Computed values

GW (G0W0@PBE) run on C2 Si1 Ti1 (space group P6_3mc), uniaxially strained by +1.5% along [0001] finished: calculated minimum vertical band gap = 1.699 eV